DFT-r2SCAN run on amorphous In-Zn oxide (In:Zn = 2:1), In atom (bonded to 5 O; 3.12 Å from the defect) at interstitial H (charge +1; as a hydroxyl; nearest metals Zn at 2.4 Å, Zn at 2.5 Å, Zn at 2.5 Å, In at 2.8 Å and Zn at 2.9 Å) (remark: such values missed their lab check, which had only other elements; a learned potential made the glass) finished: quadrupole coupling C_Q of ¹¹⁵In = 192 MHz, field-gradient asymmetry η = 0.63
DFT-r2SCAN run on bulk ZnSe (F-43m) in which In substitutes for 6.25% of the Zn (N_In = 1.4×10²¹ cm⁻³), periodic array of neutral dopants, at the undoped r2SCAN lattice, no spin-orbit coupling (remark: not checked against measurements; its carriers are neither clearly free nor bound) finished: mean energy of the minority-spin In s level in the conduction band (above the valence band edge) = 2.62 eV, bottom of the minority-spin In s level in the conduction band (above the valence band edge) = 2.44 eV, top of the minority-spin In s level in the conduction band (above the valence band edge) = 2.71 eV, filling of the minority-spin In s level in the conduction band = 1 %, share on In of the minority-spin In s level in the conduction band = 40 %
r2SCAN-D4//ωB97X-D3(BJ) run on the gas-phase dissociation Pd(NH2)(hfac) → Pd(hfac) + NH2, hfac: hexafluoroacetylacetonato (remark: not checked against measurements) finished: bond dissociation energy at 0 K = 2.25 eV
DFT-HSE06 run on zinc-blende SiGe in F-43m, P on Si's site next to a vacancy of Si, an ordered alloy, net spin 2 μB at charge -1 and 1 μB at charge -2 (remark: the same atoms are lower as another defect; the spin is unsure; such values missed their lab check) finished: relaxation energy (charge -1, from the geometry of charge -2) = 0.18 eV, Huang Rhys factor (charge -1, from the geometry of charge -2) = 15, effective phonon energy (charge -1, along the -1/-2 configuration coordinate) = 12 meV, relaxation energy (charge -2, from the geometry of charge -1) = 0.16 eV, Huang Rhys factor (charge -2, from the geometry of charge -1) = 14, effective phonon energy (charge -2, along the -1/-2 configuration coordinate) = 12 meV
HISS run on rutile TiO2, Mn(Ti) defect, net spin 4 μB at charge +1 and 3 μB at charge 0 (remark: the same atoms are lower as another defect; depends on the cell's size; from an extrapolated curve; such values missed their lab check) finished: relaxation energy (charge +1, from the geometry of charge 0) = 1.38 eV, Huang Rhys factor (charge +1, from the geometry of charge 0) = 34
r2SCAN+rVV10 run on a shorted capacitor of tetragonal (P4mm) PbTiO3 (001) between NbO2-ended SrNbO3(001) electrodes, 17 cation planes thick, ending in PbO, cubic perovskite SrNbO3 strained to fit the film, started as one domain, polarity named as it started, at the interface that the polarization points toward (remark: not checked against measurements; the film split into two opposed domains, so its polarization and field are only means; the relaxation didn't fully converge; the film reconstructed here) finished: distance from the film's outermost cations to the electrode's first plane = 2.58 Å, buckling of the electrode's first plane = 0.26 Å, Bader charge of the nearer half of the electrode = 2.75 e/nm², mean Bader charge of the film's outermost O = -1.25 e, greatest height of the film's O beyond its outermost cations = 0.51 Å
harmonic transition-state theory on optB88-vdW//rev-vdW-DF2 run on the reaction Si2H6* → 2 SiH3* on Ni-terminated δ-Ni2Si(100) (axes b < a < c) precovered with 13.4 Si per nm², 1.05 nm² cell (remark: the same calculation in rev-vdW-DF2 missed its lab check on clean surfaces' barriers) finished: log10 of the forward rate constant in s⁻¹ (200 °C) = -1.6, log10 of the forward rate constant in s⁻¹ (300 °C) = 0.8, log10 of the forward rate constant in s⁻¹ (400 °C) = 2.5, log10 of the reaction probability per collision from the gas (300 °C) = -10.0
DD-PBE0 on HSE06 geometries run on 4H-SiC in P63mc, N on C's site next to S on C's site, 4H polytype, charge 0, spin 1/2, on the hexagonal site of C and the quasi-cubic site of C, about Cs symmetry, nucleus: Si with 4 C at 1.88 to 1.90 Å, 2.75 Å from the atom with the most spin (remark: probably depends on the cell's size; rough, as it's sensitive to the k-mesh; the isotropic part lacks core polarization) finished: isotropic ²⁹Si hyperfine coupling a = -26.6 MHz, axial ²⁹Si hyperfine coupling b (A∥ = a + 2b) = -1.85 MHz